crystal; space group; system; functional; remark; result
Cu3AsS4; I-42m; Pb substituting for Cu (site 1 of 2), 1 in 15; HSE06 hybrid DFT; -; density of states N(E) averaged over approximately EF ± 0.4 eV 0.139 states/eV per atom
monoclinic Ga6PSb5; Pm; substitutional Ge on the Ga site (GeGa) (site 2 of 6), 1 in 12; DFT-LDA; -; density of states N(E) averaged over approximately EF ± 0.4 eV 0.097 states/eV per atom
orthorhombic Ti2Si3; Fmmm; substitutional Zr on the Ti site (ZrTi) (11-fold site), 1 in 12; DFT-LDA; -; density of states N(E) averaged over approximately EF ± 0.4 eV 0.351 states/eV per atom
tetragonal La14InAl; P4/mmm; neutral In self-interstitial (In(i)), 32-atom cell; HSE06 hybrid DFT; -; density of states N(E) averaged over approximately EF ± 0.4 eV 1.018 states/eV per atom
tetragonal LaIrAl6; P4/mmm; substitutional Zr on the La site (ZrLa), 1 in 4; r²SCAN+SOC; -; density of states N(E) averaged over approximately EF ± 0.4 eV 0.314 states/eV per atom
hexagonal Ni3In; P63/mmc; substitutional vanadium on the In site, 25% V; HSE06 hybrid DFT; doubtful: a missing or small moment may come from starting with too little spin, or none; "density of states N(E) averaged over approximately EF ± 0.4 eV 0.400 states/eV per atom; total spin magnetic moment of the cell 0.000 μB; largest on-site spin moment 0.000 μB"
tetragonal Sc4BiTe3; I4/mmm; -; DFT (PBEsol); -; density of states N(E) averaged over approximately EF ± 0.4 eV 0.669 states/eV per atom
tetragonal Sr2Pt3Ga4Sn; P-4m2; -; r²SCAN+D3(BJ)-ATM; -; density of states N(E) averaged over approximately EF ± 0.4 eV 0.437 states/eV per atom
orthorhombic FePtMn2Ni4; Amm2; -; DFT (PBEsol); -; "density of states N(E) averaged over approximately EF ± 0.4 eV 1.157 states/eV per atom; spin polarization near the Fermi level -6.91 %; largest on-site spin moment 3.253 μB"
orthorhombic NiZnAl4; Fddd; substitutional Si on the Al site (SiAl), 1 in 16; HSE06 hybrid DFT; -; density of states N(E) averaged over approximately EF ± 0.4 eV 0.239 states/eV per atom
YIrBi; P31m; Hf substituting for Y, 1 in 9; DFT (PBEsol); -; density of states N(E) averaged over approximately EF ± 0.4 eV 0.454 states/eV per atom
orthorhombic Mg2Cd2S3Te; Cmmm; neutral Te vacancy (VTe), 32-atom cell; r2SCAN meta-GGA; -; density of states N(E) averaged over approximately EF ± 0.4 eV 0.069 states/eV per atom
monoclinic Ni7Zn3; C2/m; substitutional Al on the Ni site (AlNi) (site 2 of 4), 14.3% Al; HSE03; -; "density of states N(E) averaged over approximately EF ± 0.4 eV 0.342 states/eV per atom; spin polarization near the Fermi level -19.70 %; total spin magnetic moment of the cell 2.08 μB; largest on-site spin moment 0.787 μB"
monoclinic PdAu; C2/m; -; DFT (PBEsol); doubtful: the average over energy may be far from the value at the Fermi level itself, and can even change the other way; density of states N(E) averaged over approximately EF ± 0.4 eV 0.977 states/eV per atom
monoclinic FePd6Zn5; C2/m; -; PBEsol+SOC; -; "density of states N(E) averaged over approximately EF ± 0.4 eV 0.439 states/eV per atom; largest on-site spin moment 3.091 μB; highest atom-resolved orbital moment mL in absolute value 0.065 μB"
trigonal Ni2In3; P-3m1; substitutional Sc on the Ni site (ScNi), 8.33% Sc; DFT (PBEsol); -; density of states N(E) averaged over approximately EF ± 0.4 eV 0.382 states/eV per atom